Calculations on Au2AgIn2Sn in P-4m2, tetragonal with PBEsol (remark: doubtful) yield a density of states within about 0.4 eV of the Fermi energy of 0.394 states/eV per atom.